Calculated properties

Task: estimate the r2SCAN meta-GGA result for H at an interstitial site paired with an Al substitutional on Si in zircon (ZrSiO4) (charge 0).
Answer: Zr Bader charge (one atom, 3.8 Å from the defect center) 2.75 e, Zr Bader charge (one atom, 4.4 Å from the defect center) 2.74 e and O Bader charge (one atom, 4.9 Å from the defect center) -1.47 e

Task: estimate the ωB97M-V/SMD//B3LYP-D4 with 12 explicit outer waters and a learned potential's vibrations result for the aqueous conversion of [Ru(CH2N5)(CH3N5)(OH)2(H2O)2] (octahedral, doublet, ligand bound by 2 ring N, protonated at ring N) to [Ru(CH2N5)2(OH)(H2O)3] (octahedral, doublet, ligand bound by 2 ring N) (balanced by liquid water; ligand, in any protonation state: 5-aminotetrazolate) (remark: not checked against measurements; unsure by about 10 kJ/mol).
Answer: ΔG° at 25 °C 17.0 kJ mol⁻¹

Q: What does LAK on r2SCAN geometries give for Ti-doped ZnO (P63mc, 1.39% of Zn sites substituted, 5.9×10²⁰ cm⁻³) (periodic array of neutral dopants, at the undoped r2SCAN lattice, no spin-orbit coupling) (remark: not checked against measurements; the Fermi level is uncertain)?
A: The Fermi level position with respect to the conduction band edge (EF − Ec) is 1.154 eV.

Q: What does rev-vdW-DF2 give for the reaction SiH4* + Br* → SiH3* + HBr* on Si-terminated Mo5Si3(110)?
A: The breaking Si-H bond distance at the TS is 2.05 Å, the H···Br distance in the TS geometry (bond making) is 1.67 Å, the magnitude of the imaginary frequency at the transition state in the rigid-slab approximation is 619 cm^-1, the net Bader charge on the adsorbate in the activated complex is -0.45 e and the ZPE(TS) − ZPE(reactant state) is -0.11 eV.

Task: estimate the rev-vdW-DF2 result for the reaction SiH2Cl2* → SiHCl2* + H* on Si-terminated CoSi2(111) precovered with 1.3 iPr-amd per nm² (1.49 nm² cell, iPr-amd: N,N'-diisopropylacetamidinate) (remark: this method missed its lab check on clean surfaces' barriers; the clean surface's cell may differ in width; the clean surface's value is doubtful; it binds differently on the clean surface).
Answer: difference in gas-referenced transition-state energy between the covered and clean surfaces (covered − clean) 0.43 eV

Task: estimate the r2SCAN on r2SCAN+rVV10 geometries result for the reaction W-O + HF → W-F + H-O of one molecule with one W-O bond in WO3 with an amorphous structure (at one 1.93 Å bond picked as typical, with the attacked W bonded to 6 O, and the leaving O to 2 W at an angle of 109° to the bond) (remark: barely checked against measurements; a learned potential made the glass; its cells are open ones, with large voids; probably about 0.2 eV too low, to judge by coupled cluster on molecules; the search is unsure in glasses with a metal; the attacked bond doesn't fully break).
Answer: energy of the activated complex relative to the free gas and the bare glass 0.51 eV and transition-state energy above the molecule's lowest state beside the bond 0.86 eV

Q: What does LAK on r2SCAN geometries give for an In atom (bonded to 5 O; 2.67 Å from the defect) at interstitial H (charge -1; as a hydroxyl; nearest metals Zn at 2.6 Å, In at 2.7 Å, Ga at 3.4 Å, Ga at 3.5 Å and Zn at 3.6 Å) in low-density a-InGaZnO4 (ρ = 5.24 g/cm³) (remark: such values missed their lab check, which had only other elements; a learned potential made the glass; metals trap two of the electrons, and in HSE06 such forms are almost never as stable as charge +1; includes a lasting rearrangement of the glass)?
A: The ¹¹⁵In C_Q is 275 MHz.

Q: What does PBEsol on HSE06 geometries give for a Sb substitutional on N in wurtzite aluminum nitride (charge +3, spin 3/2, about C3v symmetry) (remark: the ground state is unsure)?
A: The summed spin population Σρ(Al) is 0.53 electrons, the summed spin population Σρ(N) is 1.28 electrons and the summed spin population Σρ(Sb) is 1.19 electrons.

Q: What does RPBE//rev-vdW-DF2 give for cyclo[CCH2CHCHCCHCHCH] adsorbed on Rh(100) (remark: the same calculation in rev-vdW-DF2 missed its lab check)?
A: The formation energy relative to CH4(g) and H2(g) is 10.07 eV.

Q: What does RPBE//r2SCAN+rVV10 give for the reaction AsH3(g) → AsH2* + H* (dissociative adsorption; AsH2 goes to the Ga atom and H to the As atom) at two bonded surface atoms (bare Ga and bare As) on clean GaAs(110), strained by +1.5% in its plane (1.39 nm² cell) (remark: not checked against measurements)?
A: The pre-reaction adsorption energy, negative when bound is -0.05 eV and the E_rxn (product vs. separated reactants) is -0.15 eV.

Task: estimate the RPBE ΔSCF on r2SCAN+rVV10 geometries result for a surface Co atom (bonded to 9 Co, and to F of the adsorbate; level with the adsorbate-free surface's top heavy atom; one of 6 alike) beside reacted SF4 (split into F2S (on Co) and 2 × F (on Co)) on pristine Co(0001) (coverage 1.19 per nm²) (remark: its lab check passed, but had no case like this; its calibration, in a metal, may not carry over; other products may be lower; about the mean of a spin-split line).
Answer: Co 2p3/2 core-level binding energy (CLBE, Fermi-level reference, aligned to one measured peak) 778.14 eV

Task: estimate the PBEsol ΔSCF on r2SCAN geometries result for a N monovacancy paired with a Cd substitutional on Ga in wurtzite gallium(III) nitride (charge +2, atom: Cd with 3 N at 2.14 Å, part of the defect) (remark: such values missed their lab check, which had only other elements).
Answer: Cd 3d BE shift referenced to the cadmium-on-gallium defect with charge -1 1.93 eV

Task: estimate the r2SCAN on r2SCAN+rVV10 geometries result for a surface Al atom (bonded to 4 O; 2.4 Å below the adsorbate-free surface's top heavy atom) beside reacted InMe3 (split into C2H6In (on O) and CH3 (on Al)) on bare a-Al2O3 (coverage 0.90 per nm²) (remark: one small patch, and a learned potential made the glass; other products may be lower).
Answer: Bader atomic charge q(Al) in the electronic ground state 2.48 e and final-state partial charge on Al from Bader analysis, including the charge of the core hole 2.93 e

Q: What does r2SCAN meta-GGA give for a Na substitutional on Ti in tetragonal perovskite barium titanium oxide (remark: the perfect host is probably unstable at 0 K)?
A: The Bader charge on Na for defect charge state q = +1 is 0.87 e.

Q: What does r2SCAN+rVV10 give for the reaction O-SiHMe(OEt)* + O3 → O-SiMe(OEt)(OOOH)* (oxidant's insertion; following O-H* + SiHMe(OEt)2 → O-SiHMe(OEt)* + EtOH; the grafted Si is bonded to one O of the surface) on α-cristobalite SiO2(101) surface with a single-silanol density of 4.9 nm⁻² (1.63 nm² cell)?
A: The Si-O internuclear distance across the new bond in the optimized product structure is 1.69 Å and the H-O internuclear distance across the new bond in the optimized product structure is 0.98 Å.

Task: estimate the r2SCAN meta-GGA result for a Zn atom (bonded to 4 O; 3.19 Å from the defect) at interstitial H (charge -1; as H on metal; nearest metals Ga at 1.7 Å, In at 1.9 Å, Zn at 2.8 Å, Zn at 2.9 Å and Zn at 3.2 Å) in a-In–Ga–Zn–O with cation ratio In:Ga:Zn = 1:1:2 (remark: such values missed their lab check; a learned potential made the glass; usually not the lowest form at this charge).
Answer: ⁶⁷Zn quadrupole coupling C_Q (eQV_zz/h) -29.7 MHz and electric field gradient asymmetry parameter 0.45